crystal & symmetry & system & method & remark & result \\
\hline
TiVO$_{3}$ & R3c, #161 & neutral Ti vacancy, 40-atom host supercell & DFT (r2SCAN) & - & mean outward displacement of first-shell atoms from the defect site 0.188 angstrom; maximum host-atom displacement Δr$_{max}$ 0.217 angstrom \\
NiPt & - & (001)-oriented film, roughly 8 Å in thickness, outermost Ni sites occupied by Fe & hybrid DFT (HSE06) & - & theoretical energy band gap 0.00 eV \\
Ca$_{2}$Cu$_{3}$Ga & P6$_{3}$/mmc, #194 & (10$\bar{1}$0) facet, slab thickness = 13.8 Å & HISS & doubtful: it includes the strain energy of another functional's geometry & γ$_{surf}$ 0.68 J/m² \\
RbMnAs & P4/nmm, #129 & neutral Rb vacancy, 24-atom host supercell & DFT-PBEsol & - & mean outward displacement of first-shell atoms from the defect site -0.002 angstrom; maximum host-atom displacement Δr$_{max}$ 0.036 angstrom \\
Ru$_{4}$Ir$_{4}$Ni & I4/mmm, #139 & - & DFT-PBEsol & - & incompressibility 347 GPa \\
Mg$_{3}$Zr$_{4}$ & P6$_{3}$/m, #176 & (0001) facet, slab thickness = 12.4 Å & HSE03 & - & electronic DOS in a window of about ±0.2 eV centered on the Fermi energy 0.857 states/eV per atom \\
Ag$_{2}$Cd$_{3}$HgAl$_{2}$S$_{8}$ & Pm, #6 & - & hybrid DFT (HSE06) & - & average nearest-neighbor distance around Cd (CN = 4) 2.528 angstrom; average nearest-neighbor distance around Hg (CN = 4) 2.632 angstrom \\
LuF$_{3}$ & Pm$\bar{3}$m, #221 & neutral F self-interstitial, 32-atom cell, Lu-rich growth conditions & hybrid DFT (HSE06) & - & defect formation energy 6.37 eV \\
Ni$_{5}$Ge$_{3}$ & P6$_{3}$/mcm, #193 & Si-for-Ge substitution, 1 of 12 replaced & SOGGA & - & electronic DOS in a window of about ±0.4 eV centered on the Fermi energy 0.416 states/eV per atom \\
Mg2GaGe & P21/m & - & hybrid DFT (HSE06) & - & electronic DOS in a window of about ±0.4 eV centered on the Fermi energy 0.196 states/eV per atom \\
Cu3Au-type NbIr$_{3}$ & - & Ru-for-Nb substitution, 1 of 8 replaced & DFT (r2SCAN) & - & cell parameter a 3.892 angstrom; average distance from the dopant site to its 12 nearest neighbors 2.728 angstrom; atomic volume change ΔΩ/Ω$_{0}$ -0.560 % \\
V$_{4}$AuCuC$_{2}$ & P$\bar{6}$m2, #187 & Pt-for-Cu substitution, 1 of 4 replaced & DFT-PBEsol & - & electronic DOS in a window of about ±0.4 eV centered on the Fermi energy 0.626 states/eV per atom \\
Co$_{4}$Pt$_{3}$Mn$_{2}$ & C2/m, #12 & - & DFT-PBEsol & - & total magnetic moment per atom 1.48 μB/atom \\
ZnWF$_{6}$ & R$\bar{3}$, #148 & neutral W vacancy, 32-atom supercell, elemental reference states & DFT-PBEsol & - & defect formation energy 0.66 eV \\
ScSbSe$_{3}$ & P2$_{1}$/m, #11 & nanosheet, number of layers: 2 & r2SCAN+D3(BJ) & - & ionization potential 5.45 eV \\
Zr$_{6}$Al$_{2}$P & P$\bar{6}$2m, #189 & - & optB88-vdW & - & electronic DOS in a window of about ±0.4 eV centered on the Fermi energy 1.027 states/eV per atom \\
CaNbRh2 & - & (110) film, about 9 Å thick (on the ordered crystal's own axes), with Sr for the outermost Ca & rev-vdW-DF2 & - & electronic DOS in a window of about ±0.2 eV centered on the Fermi energy 0.810 states/eV per atom \\
Rb2CaBr4 & C2/m & - & DFT (LDA) & - & harmonic average of the effective mass of holes over crystal directions 0.865 m_0; arithmetic mean of the Voigt and Reuss shear moduli 12.37 GPa; Young's modulus (Voigt–Reuss–Hill average) 31.35 GPa; Poisson's ratio ν$_{H}$ in the Hill approximation 0.267; v$_{L}$ (polycrystal) 3.157 km s⁻¹ \\
mitrofanovite Pt$_{3}$Te$_{4}$ & - & Ag-for-Pt substitution (next to 3 Pt and 3 Te), 1 of 12 replaced & r2SCAN+SOC & - & electronic DOS in a window of about ±0.4 eV centered on the Fermi energy 0.333 states/eV per atom \\
Sr3In7Ga4 & P-1 & Cd substituting for In (5-fold site), 1 in 14 & DFT-PBEsol & - & electronic DOS in a window of about ±0.4 eV centered on the Fermi energy 0.369 states/eV per atom \\
La$_{2}$Y$_{6}$AgAu$_{3}$ & I4mm, #107 & - & DFT (r2SCAN) & - & theoretical energy band gap 0.00 eV \\
MoNiCu & P$\bar{6}$m2, #187 & (11$\bar{2}$0) facet, slab thickness = 6.1 Å & DFT-PBEsol & - & γ$_{surf}$ 2.82 J/m² \\
Au$_{6}$CuInSn$_{8}$ & P$\bar{3}$m1, #164 & Al-for-Sn substitution (site 2 of 4), 1 of 24 replaced & DFT (r2SCAN) & doubtful & electronic DOS in a window of about ±0.4 eV centered on the Fermi energy 0.330 states/eV per atom \\
Ti$_{5}$C$_{4}$N & R$\bar{3}$m, #166 & Cl-for-C substitution (site 2 of 2), 1 of 16 replaced & BLYP & doubtful: it includes the strain energy of another functional's geometry & substitution energy 1.55 eV \\
Ta$_{4}$ReMo$_{2}$Ir & Pmmm, #47 & - & DFT (r2SCAN) & - & formation enthalpy -0.44 eV/atom \\
Ta3Al2C & P4132 & Tl substituting for Al, 1 in 16 & DFT (r2SCAN) & - & substitution energy 2.06 eV \\
LaScPt$_{2}$Ge$_{2}$ & P$\bar{3}$m1, #164 & (10$\bar{1}$0) facet, slab thickness = 15.1 Å & vdW-DF-C09 & - & E$_{vac}$ − E$_{F}$ 4.59 eV \\
RbLaS2 & R-3m & (11-20) face, 6.4 Å thick film & SCAN+rVV10 & - & ionization potential 4.19 eV \\
Co3CuAu5In6 & Cm & far pair & hybrid DFT (HSE06) & doubtful & total magnetization of the cell 12.14 μB \\
Cs2TlVSe4 & I-42m & (100) surface, 8.4 Å film & HISS & - & theoretical min. direct gap 2.867 eV \\
NbAu2 & P6/mmm & Fe substituting for Au, 1 in 18 & HISS & doubtful & total magnetization of the cell 1.533 μB \\
HfS$_{2}$ & R$\bar{3}$m, #166 & nanosheet, 1L nanosheet & HSE06+D3 & - & nearest-neighbor distance averaged over all atoms 2.535 angstrom; vertical distance between the top and bottom atoms 2.869 angstrom; cell parameter a 3.621 angstrom \\